First-principles data

Ru$_{2}$LaGe$_{2}$ (space group I4/mmm) (in the LaCo$_{2}$Ge$_{2}$ lattice) was studied in GGA-PBEsol (remark: without LO-TO splitting), where its ω$_{max}$(Γ) equals 313 cm⁻¹.
ordered ZnS$_{0.5}$Se$_{0.5}$ (space group P-4m2) (at 4.5 GPa) was studied in HSE (remark: without LO-TO splitting), where its ω$_{max}$(Γ) equals 338 cm⁻¹.
SnNa$_{2}$O$_{3}$ (space group C2/c) was studied in GGA-PBEsol (remark: without LO-TO splitting), where its ω$_{max}$(Γ) equals 668 cm⁻¹.
Within PET-MAD-S 1.6 (machine-learned potential), ZnAgAuPt (space group P4mm) (remark: without LO-TO splitting) is found to have an ω$_{max}$(Γ) of 197 cm⁻¹.